crystal, symmetry, functional, remark, formation energy [eV/atom]
Cs2 Li1 Na3 P2, No. 6, PBEsol, -, -0.33
Al1 Nb1 Ni6, No. 187, SevenNet-l3i5 (machine-learned potential), -, -0.36
Ta2WMoC4, Pmm2, HSE06, doubtful: it includes the strain energy of another functional's geometry, -0.22
Al2 Bi2 Sr1, No. 194, PET-OMAD-S (machine-learned potential), -, -0.26
As2 Be1 Na4, No. 166, GAM, doubtful: it includes the strain energy of another functional's geometry, -0.06
Al4 P3 Sc1 Se3, No. 25, SCAN+rVV10, -, -0.88
Ag2 La1 Zn3, No. 191, MS2, doubtful: it includes the strain energy of another functional's geometry, -0.29
MgSnO3, C2/m, LDA, doubtful: it includes the strain energy of another functional's geometry, -2.37
Ti2GaN MAX phase, -, HSE06, doubtful: it includes the strain energy of another functional's geometry, -1.30
Ag1 Sb1 Si1, No. 160, vdW-DF3-opt2, -, 0.30
As2 Ga5 P2 Sb1, No. 160, PBEsol, -, -0.27
Al3 Ni2 Ta1, No. 123, GAM, -, -0.53